Calculated properties

r2SCAN meta-GGA gives BiCuCl2F2 (space group C2/c, #15) a volumetric mass density of 5.09 g/cm3, a signed distance to the hull of all other phases (positive above) of 115 meV per atom and a cohesive energy of 3.24 eV/atom.

r2SCAN meta-GGA predicts that Rh3GaSb (space group P4/nmm) has an E_f of -0.50 eV/atom.

r²SCANh gives Mg15SnAs8N24 (space group P1) a magnetic moment of 0.00 μ_B/atom.

r2SCAN meta-GGA gives the (010) surface plane of Rb4TiO4 (rubidium titanium oxide) (space group C2/c, #15) a surface energy of 0.39 J/m2.

r²SCAN+U gives NiRh2O4 (space group Imma) an E_f of -1.01 eV/atom.

r2SCAN meta-GGA predicts that Sc6Mg6ReAu11Sn12 (space group Pm, #6) has a bulk modulus of 88 GPa.

HSE06, as a correction to r²SCAN+rVV10 gives the (100) surface of Cs2NaGaAs2 (space group Ibam) a HSE06 ionization potential of 2.32 eV and an E_vac − EC (HSE06) of 0.36 eV.

HSE06+D3 predicts that CaNiSb2 (calcium nickel antimonide) (space group I-42d, #122) has an average volume per atom of 21.9 Å^3/atom.

r2SCAN meta-GGA predicts that the (100) surface plane of PbCu4Au3O12 (lead copper gold oxide) (space group P2, #3) has a surface energy of 1.14 J/m2.

r2SCAN meta-GGA gives BaLaY4O8 (barium lanthanum yttrium oxide) (space group Pmn2_1, #31) a G of 66 GPa and a modulus of elasticity of 169 GPa.

HSE06 hybrid DFT gives Pb3Bi2S6 (lead bismuth sulfide) (space group R-3m, #166) a calculated energy gap of 1.13 eV.

r2SCAN meta-GGA gives TaWC2 (tantalum tungsten carbide) (space group R-3m, #166) a magnetic moment of 0.00 μ_B/atom.

r²SCAN+rVV10 gives the (001) surface plane of CsAuC8 (cesium gold carbide) (space group Pmmm, #47) a surface energy of 0.17 J/m2.

r²SCAN+rVV10 predicts that the (111) surface plane of intermetallic Ca2Ir (space group Fm-3m, #225) has a surface energy of 0.78 J/m2.

r2SCAN meta-GGA gives AuTaN2 (gold tantalum nitride) (space group P4_2/mcm, #132) a magnetic moment of 0.00 μ_B/atom.

r²SCAN+rVV10 predicts that K2Ag2PdTe3 (potassium silver palladium telluride) (space group P4/nmm, #129) has a calculated energy gap of 0.00 eV.

r²SCAN+rVV10 predicts that CsSnTe2 (space group P-1) has an average volume per atom of 43.4 Å^3/atom.

r2SCAN meta-GGA gives Zr2TeO6 (space group P2_1/c, #14) a G of 54 GPa and a modulus of elasticity of 136 GPa.

r2SCAN meta-GGA gives intermetallic TiV2Tc2 (space group R-3m, #166) an average vacancy-set energy of 3.46 eV.

r²SCAN+rVV10 gives Ag2Hg2NiF18 (silver mercury nickel fluoride) (space group P-3, #147) an E_f of -1.24 eV/atom.

r2SCAN meta-GGA gives the (101) surface of LiAgF4 (space group I4/mcm) (remark: perhaps lowered by a distortion) a surface energy of 0.35 J/m2.

r2SCAN meta-GGA predicts that Y10AlGe5 (space group Amm2) has an average volume per atom of 25.6 Å^3/atom.

HSEsol predicts that Mg3Cd4Zn8SnSe16 (space group P-4m2, #115) has an average volume per atom of 25.1 Å^3/atom.

r²SCAN+rVV10 predicts that RbY2AgSe4 (rubidium yttrium silver selenide) (space group Cmcm, #63) has an average volume per atom of 27.1 Å^3/atom.

HSE06 hybrid DFT gives Cs2LaTh5O11N (space group Pm, #6) a calculated band-gap energy (incl. SOC) of 3.03 eV, a volumetric mass density of 8.40 g/cm3 and a signed distance to the hull of all other phases (positive above) of 73 meV per atom.

r2SCAN meta-GGA gives TiNiSi-type MnNiSi (elements: metals) a minimum site-exchange energy of two unlike atoms of 1.47 eV.

r²SCAN+rVV10 predicts that BaPaN2 (barium protactinium nitride) (space group P6_3/mmc, #194) has an E_surf for the lowest-energy termination of the most easily formed face of 0.81 J/m2 and an electron work function for the energetically most favorable surface orientation and termination of 3.32 eV.

DFT (PBEsol) predicts that Ta3AuC2 (tantalum gold carbide) (space group P-3m1, #164) has an average volume per atom of 13.4 Å^3/atom.

r2SCAN meta-GGA gives intermetallic LaPrNi8Ru2 (space group Pmm2, #25) (remark: 4f moments left out) a largest local moment of 1.21 μB, a magnetisation μ0M of 0.45 T, an abs((N_↑ − N_↓)/(N_↑ + N_↓)) at EF of 53 % and a lowest energy among non-FM spin configurations, referenced to FM of 15 meV per magnetic atom.

the study of adsorption in HSE06+D4 (starting from r²SCAN+rVV10's structures) gives the (001) surface plane of CuGaSiTe2Se2 (space group C2, #5) (slab: large) an E_ads of CO (HSE06+D4) of -0.83 eV.

r²SCAN+rVV10 predicts that ordered AlSb0.5As0.5 (space group P-4m2, #115) has a G of 37 GPa and a modulus of elasticity of 94 GPa.

r²SCAN+rVV10 predicts that rock-salt strontium sulfide (space group Fm-3m, #225) has a bulk modulus of 54 GPa. When it is measured, the bulk modulus is 58 GPa.